First-principles data

With RPBE at r²SCAN's lattice, we obtain for a nearest-neighbor O_P–H_i pair in zinc-blende GaP (charge +2, Cs symmetry, local vibrational mode: the highest of 4, mainly a stretch of O-H) a harmonic vibrational frequency (64-site supercell, single k-point) of 3493 cm^-1.
Calculations on a Ga atom (bonded to 4 O; 3.70 Å from the defect) at an O vacancy holding two H (charge +2; as one H on metal and a hydroxyl; the missing O was bonded to 2 In and 2 Ga; nearest metals Ga at 1.8 Å, In at 2.4 Å, Ga at 2.4 Å, In at 2.4 Å and Ga at 3.4 Å) in non-crystalline In-Ga oxide of metal composition In:Ga = 3:1 with r2SCAN meta-GGA (remark: not checked against measurements; a learned potential made the glass; without the cell's charged background, about 0.2 eV higher per unit of positive charge; with the core hole its sign may differ) yield an initial-state contribution to the Ga 1s binding energy shift from the average over Ga atoms in the defect-free film of -0.41 eV and a ΔEB(Ga 1s, initial state) with respect to the same site in the defect-free cell of -0.11 eV.